Computed values

formula, case, method, remark, result
"gallium zinc oxide (amorphous, 1 Ga per 2 Zn)", "O atom (bonded to 2 Ga and 1 Zn; 3.48 Å from the defect) at interstitial H (charge +1; as a hydroxyl; nearest metals Zn at 2.4 Å, Zn at 2.5 Å, Zn at 2.6 Å, Zn at 3.2 Å and Zn at 3.2 Å)", r2SCAN, such values missed their lab check; a learned potential made the glass, nuclear quadrupole coupling constant C_Q of ¹⁷O 5.37 MHz; asymmetry parameter η of the electric field gradient tensor 0.19
post-reaction complex of the ligand exchange SiF4 + AlI3 → SiF3I + AlFI2 in the gas phase, singlet, ωB97X-D3(BJ), -, entropy relative to the separated reactants at 298 K and 1 bar -136.4 J/(mol K); fluorine–aluminum interatomic distance for the additional bond joining the reactants 2.02 angstrom; order of the additional fluorine-aluminum bond between the two reacting species from Mayer analysis 0.34; overall charge on the first reactant's atoms by Hirshfeld (stockholder) partitioning -0.15 e
Be-substituted rocksalt MgO (2 Be_Mg per 16-f.u. cell), "one quasi-random cell, (001) film at -2% biaxial strain, space group P1, pseudocubic axes a ≤ b", r²SCAN+rVV10, this method missed its lab check; r2SCAN+rVV10 missed a lab check of how strain shifts anatase's soft mode, "wavenumber of the soft transverse optical phonon polarised along a 498 cm-1; soft-mode fraction of the ionic dielectric tensor component ε_ion,bb 0.21"
O interstitial defect in amorphous In2O3, "at a site where it rests at charge 0 as a peroxide ion, with O bonded to In at 2.21 Å, In at 2.42 Å, and O bonded to In at 2.25 Å, In at 2.32 Å, In at 2.56 Å", HISS, "a learned potential made the glass; not checked against measurements, and a related check on crystals missed; a single hole may be bound too weakly; one site in one model", effective U parameter (correlation energy) -0.33 eV